O9 Si3 Ta1 Tl1 (P-6c2) / r2SCAN / minimum silicon–oxygen bond distance d_min: 1.61 Å / minimum tantalum–oxygen bond distance d_min: 1.97 Å / minimum thallium–oxygen bond distance d_min: 2.94 Å
Cl5 Ga1 K4 (I4/m) / r²SCAN+rVV10 / minimum gallium–chlorine bond distance d_min: 3.04 Å / minimum potassium–chlorine bond distance d_min: 3.08 Å
Rb3Ca2PaSe6 (C2/m) / r²SCAN+rVV10 / minimum protactinium–selenium bond distance d_min: 2.80 Å / minimum calcium–selenium bond distance d_min: 2.97 Å / minimum rubidium–selenium bond distance d_min: 3.38 Å
CaLaCoNbO6 (Pc) / r²SCAN+U / minimum niobium–oxygen bond distance d_min: 1.98 Å / minimum cobalt–oxygen bond distance d_min: 2.09 Å / minimum calcium–oxygen bond distance d_min: 2.35 Å / minimum lanthanum–oxygen bond distance d_min: 2.38 Å
C1 P1 Ti1 V1 (P63mc) / r2SCAN / minimum vanadium–carbon bond distance d_min: 2.10 Å / minimum titanium–carbon bond distance d_min: 2.13 Å / minimum vanadium–phosphorus bond distance d_min: 2.40 Å
Mg1 Rh4 Zn2 Zr1 (P4/mmm) / r2SCAN / minimum magnesium–rhodium bond distance d_min: 2.65 Å / minimum rhodium–zinc bond distance d_min: 2.65 Å / minimum zirconium–rhodium bond distance d_min: 2.69 Å
Cd1 I4 Mn1 (C2/m) / r²SCAN+U+rVV10 / minimum manganese–iodine bond distance d_min: 2.93 Å / minimum cadmium–iodine bond distance d_min: 2.98 Å
RbK3Na2I6 (C2/m) / r²SCAN+rVV10 / minimum sodium–iodine bond distance d_min: 3.24 Å / minimum potassium–iodine bond distance d_min: 3.38 Å / minimum rubidium–iodine bond distance d_min: 3.51 Å
Ba2 Se5 V1 (Cm) / r²SCAN+rVV10 / minimum vanadium–selenium bond distance d_min: 2.20 Å / minimum barium–selenium bond distance d_min: 3.38 Å
Ac2 O8 Os1 Tl1 (P-1) / r2SCAN / minimum osmium–oxygen bond distance d_min: 1.80 Å / minimum thallium–oxygen bond distance d_min: 2.01 Å / minimum actinium–oxygen bond distance d_min: 2.52 Å
Ca2(HF)2(AsF6)(HF2)2F (P4322) / r2SCAN / minimum hydrogen–fluorine bond distance d_min: 0.98 Å / minimum arsenic–fluorine bond distance d_min: 1.73 Å / minimum calcium–fluorine bond distance d_min: 2.31 Å
FeCu3 (P-6m2) / r2SCAN / distance between nearest copper atoms: 2.53 Å / distance between nearest iron atoms: 2.53 Å
Ni1 Pd4 Zn1 (P4/mmm) / r2SCAN / minimum nickel–palladium bond distance d_min: 2.56 Å / minimum palladium–zinc bond distance d_min: 2.59 Å
Nb2V3B6 (Cmmm) / r2SCAN / distance between nearest boron atoms: 1.72 Å / minimum vanadium–boron bond distance d_min: 2.22 Å / minimum niobium–boron bond distance d_min: 2.34 Å
Pd4Cu5Si (P-1) / r2SCAN / minimum palladium–silicon bond distance d_min: 2.40 Å / distance between nearest copper atoms: 2.51 Å
Br2 Cs3 I3 Na2 (I4/mmm) / r²SCAN+rVV10 / minimum sodium–bromine bond distance d_min: 2.84 Å / minimum sodium–iodine bond distance d_min: 2.98 Å / minimum cesium–iodine bond distance d_min: 3.69 Å
Al1 Cd1 Cs1 F6 (Imma) / r2SCAN / minimum aluminum–fluorine bond distance d_min: 1.80 Å / minimum cadmium–fluorine bond distance d_min: 2.18 Å / minimum cesium–fluorine bond distance d_min: 3.02 Å
Ge3 In1 Y4 (Pmm2) / r2SCAN / distance between nearest germanium atoms: 2.72 Å / minimum indium–germanium bond distance d_min: 2.75 Å / minimum yttrium–germanium bond distance d_min: 2.96 Å
Br4 F2 Rb2 Te1 (C2/m) / r²SCAN+rVV10 / minimum tellurium–fluorine bond distance d_min: 2.05 Å / minimum tellurium–bromine bond distance d_min: 2.73 Å / minimum rubidium–fluorine bond distance d_min: 2.82 Å
Bi5Cu2O12 (C2/m) / r2SCAN / minimum copper–oxygen bond distance d_min: 1.97 Å / minimum bismuth–oxygen bond distance d_min: 2.13 Å
Cs1 F6 Fe1 Mo1 (Imma) / r²SCAN+U / minimum iron–fluorine bond distance d_min: 1.99 Å / minimum molybdenum–fluorine bond distance d_min: 2.05 Å / minimum cesium–fluorine bond distance d_min: 3.17 Å
Cu12 Pd3 Rh1 (P4/mmm) / r2SCAN / distance between nearest copper atoms: 2.58 Å / minimum rhodium–copper bond distance d_min: 2.58 Å / minimum palladium–copper bond distance d_min: 2.59 Å
BaAl2 (C2/m) / r2SCAN / distance between nearest aluminum atoms: 2.67 Å / minimum barium–aluminum bond distance d_min: 3.51 Å
Mg3 Pt2 Zr2 (R-3m) / r2SCAN / minimum magnesium–platinum bond distance d_min: 2.69 Å / minimum zirconium–platinum bond distance d_min: 2.74 Å / distance between nearest magnesium atoms: 2.93 Å